First-principles data

## clean (101) face of TiO2 in the anatase structure, surface Ti atom (bonded to 5 O, and to F of the adsorbate; 0.8 Å below the adsorbate-free surface's top heavy atom) beside reacted SiF4 (split into F3Si (on O and Ti) and F (on Ti)), areal coverage of 0.86 per square nanometer
r2SCAN on r2SCAN+rVV10 geometries results
remark: other products may be lower
Bader atomic charge q(Ti) in the electronic ground state: 2.29 e
final-state partial charge on Ti from Bader analysis, including the charge of the core hole: 2.09 e

## clean TiN(100), surface Ti atom (bonded to 5 N, and to F of the adsorbate; 0.2 Å above the adsorbate-free surface's top heavy atom; one of 3 alike) beside reacted SF4 (split into FS (on Ti) and 3 × F (on Ti)), areal coverage of 0.86 per square nanometer
r2SCAN on r2SCAN+rVV10 geometries results
remark: other products may be lower
Bader atomic charge q(Ti) in the electronic ground state: 2.06 e
final-state partial charge on Ti from Bader analysis, including the charge of the core hole: 1.70 e
initial-state ΔBE(Ti 2p3/2) range across like atoms (max − min): 0.07 eV

## additional titanium atom in the amorphous SiO2 matrix, charge state q = 0, arithmetic mean over cells
r2SCAN results
remark: a learned potential made the glass
Q_Bader(Ti) at the initial minimum of the migration path: 1.64 e
M_tot (initial state of migration): 2 μ_B
closest-atom distance from Ti at the starting site for migration: 1.88 Å
deformation energy of the glass, initial site of the hop: 8.36 eV

## an extra Ti atom in amorphous Al2O3, charge +3, mean over cells' lowest sites
r2SCAN results
remark: a learned potential made the glass
q_Bader(Ti): 2.01 e
net spin moment: 1 μ_B

## an extra Ti atom in amorphous LaAlO3, charge +3, mean over cells' lowest sites
r2SCAN results
remark: a learned potential made the glass
q_Bader(Ti): 1.96 e
net spin moment: 1 μ_B

## palladium silicide (P-62m, no. 189), Ti diffusion by exchange with a vacancy, on the Pd sublattice, in a pair with one Pd vacancy
r2SCAN results
Bader charge of Ti in the lowest-energy configuration: 1.47 e
m_Ti, lowest-energy state: 0.6 μ_B
ΔV_rel (ground state): -3.9 Å3
closest Ti-Si contact in the lowest-energy structure: 2.74 Å
closest Ti-Pd contact in the lowest-energy structure: 2.77 Å

## amorphous Ta2O5 between TiN(001) electrodes with 5.2 more O per nm², Ti atom (bonded to 5 N at 1.93 to 2.13 Å; 2.2 Å from the defect's centre; in the electrode's outer plane) at an O vacancy (1.9 Å into the amorphous Ta2O5 from the electrode's outer plane) in a stack
r2SCAN results
remark: one small model of the interface; a lower structure may be missing
net atomic charge of Ti from Bader analysis of the ground state: 1.94 e

## Ti interstitial in carbon-doped oxide (SiCOH) with CH3:Si = 2:3, charge state q = +1, arithmetic mean over cells
r2SCAN results
remark: the glass is a bond-switching model
Q_Bader(Ti) at the initial minimum of the migration path: 1.80 e
M_tot (initial state of migration): 1 μ_B
closest-atom distance from Ti at the starting site for migration: 1.77 Å
deformation energy of the glass, initial site of the hop: 6.91 eV

## bare InAs(110), Ti atom (in Cl3Ti; bonded to 3 Cl, and to As of the surface) of the adsorbed product of the step TiCl4 → TiCl3* + Cl*, coverage 0.64 per nm²
r2SCAN on r2SCAN+rVV10 geometries results
remark: the product may have lower forms
Bader atomic charge q(Ti) in the electronic ground state: 1.80 e

## Nb4N3 (I4/mmm, no. 139), Ti diffusion by exchange with a vacancy, on the Nb sublattice, in a pair with one Nb vacancy
r2SCAN results
Bader charge of Ti in the lowest-energy configuration: 1.67 e
m_Ti, lowest-energy state: 0 μ_B
ΔV_rel (ground state): -5.5 Å3
closest Ti-N contact in the lowest-energy structure: 2.09 Å

## additional titanium atom in the amorphous Ni50Ta50 matrix, atom relaxed after insertion at the largest voids, unweighted mean over sites
r2SCAN results
remark: a learned potential made the glass
net Bader charge on Ti at the saddle point of the lowest-barrier jump: 1.01 e
volume of the Bader basin of Ti at the easiest hop's saddle: 10.3 Å3
magnetic moment of Ti at the saddle point of the lowest-barrier hop: 0 μ_B
nearest-neighbour distance of Ti at the saddle point of the lowest-barrier hop: 2.37 Å

## HfO2(-111) (monoclinic, fluorinated, F coverage 18.3 nm⁻²), Ti atom (bonded to 4 Cl, and to 2 F of the surface) of intact adsorbed TiCl4, areal coverage of 0.76 per square nanometer
r2SCAN on r2SCAN+rVV10 geometries results
remark: the surface is metastable, as it has a lower form; partly dissociated, with a bond stretched by over 18%; a bond of the surface opens
Bader atomic charge q(Ti) in the electronic ground state: 2.10 e
final-state partial charge on Ti from Bader analysis, including the charge of the core hole: 1.88 e
adsorbate Bader electron gain in the core-hole state (overstates charge transfer): 0.21

## hafnon (hafnium silicate), Si_Hf-Ti_Hf, charge 0, atom: Ti with 8 O at 1.86 to 2.69 Å, part of the defect
r2SCAN results
ground-state q_Bader(Ti): 2.39 e

## monoclinic zirconia (P21/c, no. 14), F_O-Ti_Zr, charge +1, on the O site with 3 Zr at 2.05 to 2.16 Å, atom: Ti with 6 O at 1.88 to 2.29 Å and 1 F at 2.14 Å, part of the defect
r2SCAN results
ground-state q_Bader(Ti): 2.32 e

## bare Mo(110), Ti atom (in I3Ti; bonded to 3 I, and to 4 Mo of the surface) of reacted TiI4 (split into I3Ti (on Mo) and I (on Mo)), coverage 0.89 per nm²
r2SCAN on r2SCAN+rVV10 geometries results
remark: other products may be lower
Bader atomic charge q(Ti) in the electronic ground state: 1.05 e
final-state partial charge on Ti from Bader analysis, including the charge of the core hole: 0.69 e
adsorbate Bader electron gain in the core-hole state (overstates charge transfer): 1.27